We ran r2SCAN meta-GGA on O-site vacancy in an amorphous InGaZnO$_4$ model cooled at 3 K/ps (N = 168 atoms, sample 6, E$_F$ − E$_{CBM}$ = 0, with respect to ½O$_2$) (remark: a learned potential made the glass; not checked against measurements) and found that its formation energy at the most stable site (charge +2) is 1.99 eV and its formation energy at the most stable site (charge 0) is 2.88 eV.
When V_O in amorphous In-Ga-O (In:Ga = 1:2 at. ratio) (N = 180 atoms, sample 5, E$_F$ − E$_{CBM}$ = 0, with respect to ½O$_2$) is calculated with DD-PBE0 (remark: a learned potential made the glass; not checked against measurements), the formation energy at the most stable site (charge +2) is 3.34 eV and the formation energy at the most stable site (charge 0) is 2.80 eV.
We ran HSE06 (relaxed in HSE06) on V_O defect in amorphous In-Ga-Zn oxide, In/Ga/Zn = 2/1/2 (N = 161 atoms, sample 6, E$_F$ − E$_{CBM}$ = 0, with respect to ½O$_2$) (remark: a learned potential made the glass; not checked against measurements) and found that its formation energy at the most stable site (charge +2) is 1.72 eV and its formation energy at the most stable site (charge 0) is 2.47 eV.
We ran DD-PBE0 on amorphous indium zinc oxide (In:Zn = 1:1 in atomic ratio) with interstitial hydrogen (N = 162 atoms, sample 4, E$_F$ − E$_{CBM}$ = 0, with respect to ½H$_2$) (remark: a learned potential made the glass; not checked against measurements) and found that its formation energy at the most stable site (charge -1, counting only the hydride at -1) is 0.57 eV.
When amorphous indium gallium oxide (In:Ga = 2:1 in atomic ratio) with interstitial hydrogen (N = 180 atoms, sample 2, E$_F$ − E$_{CBM}$ = 0, with respect to ½H$_2$) is calculated with r2SCAN meta-GGA (remark: a learned potential made the glass; not checked against measurements; the trap may ionise in a larger cell; includes a lasting rearrangement of the glass), the formation energy at the most stable site (charge -1, as a hydroxyl beside two trapped electrons) is 0.92 eV.
We ran HISS on amorphous indium zinc oxide (In:Zn = 5:1 in atomic ratio) with interstitial hydrogen (N = 174 atoms, sample 6, E$_F$ − E$_{CBM}$ = 0, with respect to ½H$_2$) (remark: a learned potential made the glass; not checked against measurements; includes a lasting rearrangement of the glass) and found that its formation energy at the most stable site (charge -1, as a hydroxyl beside two trapped electrons) is 0.54 eV.
When interstitial H in amorphous Ga-Zn oxide (Ga:Zn = 1:2) (156-atom sample no. 3, Fermi level at the conduction band minimum, against ½H2) is calculated with r2SCAN meta-GGA (remark: a learned potential made the glass; not checked against measurements; includes a lasting rearrangement of the glass), the formation energy at the most stable site (charge -1, as a hydroxyl beside two trapped electrons) is 0.46 eV.
We ran HSE06 hybrid DFT on interstitial H in amorphous In-Zn oxide (In:Zn = 1:2) (156-atom sample no. 5, Fermi level at the conduction band minimum, against ½H2) (remark: a learned potential made the glass; not checked against measurements; the trap may ionise in a larger cell; includes a lasting rearrangement of the glass) and found that its formation energy at the most stable site (charge -1, as a hydroxyl beside two trapped electrons) is 0.38 eV.
When V_O defect in amorphous In-Ga-Zn oxide, In/Ga/Zn = 5/1/6 (N = 162 atoms, sample 2, E$_F$ − E$_{CBM}$ = 0, with respect to ½O$_2$) is calculated with DD-PBE0 (remark: a learned potential made the glass; not checked against measurements), the formation energy at the most stable site (charge 0) is 2.20 eV.
We ran HSE06 (relaxed in HSE06) on V_O in amorphous In-Ga-O (In:Ga = 1:5 at. ratio) (averaged across samples, E$_F$ at the CBM, relative to half the O$_2$ energy) (remark: a learned potential made the glass; not checked against measurements) and found that its formation energy at the most stable site (charge +2) is 2.90 eV and its formation energy at the most stable site (charge 0) is 2.70 eV.
We ran DD-PBE0 on V_O in amorphous In-Ga-O (In:Ga = 1:1 at. ratio) (N = 180 atoms, sample 5, E$_F$ − E$_{CBM}$ = 0, with respect to ½O$_2$) (remark: a learned potential made the glass; not checked against measurements) and found that its formation energy at the most stable site (charge +2) is 2.98 eV and its formation energy at the most stable site (charge 0) is 2.61 eV.
We ran HISS on interstitial H in amorphous In-Ga-Zn-O with an In:Ga:Zn atomic ratio of 2:3:1 (N = 174 atoms, sample 6, E$_F$ − E$_{CBM}$ = 0, with respect to ½H$_2$) (remark: a learned potential made the glass; not checked against measurements; includes a lasting rearrangement of the glass) and found that its formation energy at the most stable site (charge -1, as a hydroxyl beside two trapped electrons) is -0.94 eV.
When interstitial H in amorphous In-Ga-Zn oxide (In:Ga:Zn = 4:1:1) (174-atom sample no. 2, Fermi level at the conduction band minimum, against ½H2) is calculated with r2SCAN meta-GGA (remark: a learned potential made the glass; not checked against measurements), the formation energy at the most stable site (charge +1) is -1.34 eV and the formation energy at the most stable site (charge -1, counting only the hydride at -1) is 0.95 eV.
We ran DD-PBE0 on interstitial H in amorphous In-Ga-Zn-O with an In:Ga:Zn atomic ratio of 2:1:1 (N = 171 atoms, sample 1, E$_F$ − E$_{CBM}$ = 0, with respect to ½H$_2$) (remark: a learned potential made the glass; not checked against measurements) and found that its formation energy at the most stable site (charge +1) is -0.74 eV and its formation energy at the most stable site (charge -1, counting only the hydride at -1) is 0.35 eV.
We ran DD-PBE0 on interstitial H in amorphous In-Zn oxide (In:Zn = 2:1) (168-atom sample no. 2, Fermi level at the conduction band minimum, against ½H2) (remark: a learned potential made the glass; not checked against measurements; includes a lasting rearrangement of the glass) and found that its formation energy at the most stable site (charge -1, as a hydroxyl beside two trapped electrons) is -0.18 eV.
When interstitial H in amorphous In-Ga-Zn-O with an In:Ga:Zn atomic ratio of 1:4:1 (N = 174 atoms, sample 1, E$_F$ − E$_{CBM}$ = 0, with respect to ½H$_2$) is calculated with HSE06 (relaxed in HSE06) (remark: a learned potential made the glass; not checked against measurements; includes a lasting rearrangement of the glass), the formation energy at the most stable site (charge -1, as a hydroxyl beside two trapped electrons) is -0.03 eV.
When V_O in amorphous In-Ga-O (In:Ga = 3:1 at. ratio) (N = 180 atoms, sample 7, E$_F$ − E$_{CBM}$ = 0, with respect to ½O$_2$) is calculated with HISS (remark: a learned potential made the glass; not checked against measurements), the formation energy at the most stable site (charge +2) is 2.38 eV and the formation energy at the most stable site (charge 0) is 2.70 eV.
When V_O in amorphous Ga-Zn-O (Ga:Zn = 2:1 at. ratio) (N = 168 atoms, sample 1, E$_F$ − E$_{CBM}$ = 0, with respect to ½O$_2$) is calculated with HSE06 (relaxed in HSE06) (remark: a learned potential made the glass; not checked against measurements), the formation energy at the most stable site (charge +2) is 3.21 eV and the formation energy at the most stable site (charge 0) is 2.75 eV.
When interstitial H in amorphous In-Ga-Zn oxide (In:Ga:Zn = 10:1:1) (177-atom sample no. 6, Fermi level at the conduction band minimum, against ½H2) is calculated with DD-PBE0 (remark: a learned potential made the glass; not checked against measurements), the formation energy at the most stable site (charge +1) is -1.27 eV and the formation energy at the most stable site (charge -1, counting only the hydride at -1) is 0.37 eV.
When amorphous indium zinc oxide (In:Zn = 1:3 in atomic ratio) with interstitial hydrogen (N = 153 atoms, sample 1, E$_F$ − E$_{CBM}$ = 0, with respect to ½H$_2$) is calculated with HSE06 hybrid DFT (remark: a learned potential made the glass; not checked against measurements; the trap may ionise in a larger cell; includes a lasting rearrangement of the glass), the formation energy at the most stable site (charge -1, as a hydroxyl beside two trapped electrons) is -0.08 eV.
When V_O defect in amorphous In-Ga-Zn oxide, In/Ga/Zn = 1/3/2 (N = 168 atoms, sample 6, E$_F$ − E$_{CBM}$ = 0, with respect to ½O$_2$) is calculated with HSE06 (relaxed in HSE06) (remark: a learned potential made the glass; not checked against measurements), the formation energy at the most stable site (charge +2) is 2.83 eV and the formation energy at the most stable site (charge 0) is 2.54 eV.
We ran HSE06 (relaxed in HSE06) on interstitial H in amorphous In-Ga-Zn-O with an In:Ga:Zn atomic ratio of 2:1:3 (N = 162 atoms, sample 5, E$_F$ − E$_{CBM}$ = 0, with respect to ½H$_2$) (remark: a learned potential made the glass; not checked against measurements) and found that its formation energy at the most stable site (charge +1) is -1.35 eV, its formation energy at the most stable site (charge -1, counting only the hydride at -1) is 0.48 eV and its formation energy at the most stable site (charge -1, as a hydroxyl beside two trapped electrons) is 0.25 eV.
When interstitial H in amorphous In-Ga-Zn-O with an In:Ga:Zn atomic ratio of 5:1:3 (N = 168 atoms, sample 3, E$_F$ − E$_{CBM}$ = 0, with respect to ½H$_2$) is calculated with HISS (remark: a learned potential made the glass; not checked against measurements; the trap may ionise in a larger cell; includes a lasting rearrangement of the glass), the formation energy at the most stable site (charge -1, as a hydroxyl beside two trapped electrons) is 0.73 eV.
When V_O defect in amorphous In-Ga-Zn oxide, In/Ga/Zn = 1/1/2 (N = 162 atoms, sample 1, E$_F$ − E$_{CBM}$ = 0, with respect to ½O$_2$) is calculated with r2SCAN meta-GGA (remark: a learned potential made the glass; not checked against measurements), the formation energy at the most stable site (charge 0) is 2.32 eV.
When V_O in amorphous Ga-Zn-O (Ga:Zn = 1:5 at. ratio) (N = 150 atoms, sample 2, E$_F$ − E$_{CBM}$ = 0, with respect to ½O$_2$) is calculated with HISS (remark: a learned potential made the glass; not checked against measurements; corrected for the glass's own relaxation), the formation energy at the most stable site (charge 0) is 2.64 eV.
We ran HISS on interstitial H in amorphous In-Ga-Zn oxide (In:Ga:Zn = 1:3:6) (154-atom sample no. 7, Fermi level at the conduction band minimum, against ½H2) (remark: a learned potential made the glass; not checked against measurements; includes a lasting rearrangement of the glass) and found that its formation energy at the most stable site (charge -1, as a hydroxyl beside two trapped electrons) is -0.29 eV.
We ran r2SCAN meta-GGA on an O vacancy in amorphous In-Zn oxide (In:Zn = 1:5) (150-atom sample no. 2, Fermi level at the conduction band minimum, against ½O2) (remark: a learned potential made the glass; not checked against measurements) and found that its formation energy at the most stable site (charge +2) is 1.22 eV and its formation energy at the most stable site (charge 0) is 2.83 eV.
When interstitial H in amorphous In-Ga-Zn-O with an In:Ga:Zn atomic ratio of 3:2:1 (N = 174 atoms, sample 3, E$_F$ − E$_{CBM}$ = 0, with respect to ½H$_2$) is calculated with HSE06 hybrid DFT (remark: a learned potential made the glass; not checked against measurements; includes a lasting rearrangement of the glass), the formation energy at the most stable site (charge -1, as a hydroxyl beside two trapped electrons) is 0.63 eV.
When interstitial H in amorphous In2O3 (180-atom sample no. 3, Fermi level at the conduction band minimum, against ½H2) is calculated with r2SCAN meta-GGA (remark: a learned potential made the glass; not checked against measurements; the trap may ionise in a larger cell; includes a lasting rearrangement of the glass), the formation energy at the most stable site (charge -1, as a hydroxyl beside two trapped electrons) is -0.27 eV.
We ran DD-PBE0 on amorphous gallium zinc oxide (Ga:Zn = 1:1 in atomic ratio) with interstitial hydrogen (averaged across samples, E$_F$ at the CBM, relative to half the H$_2$ energy) (remark: a learned potential made the glass; not checked against measurements) and found that its formation energy at the most stable site (charge +1) is 0.07 eV and its formation energy at the most stable site (charge -1, counting only the hydride at -1) is -0.50 eV.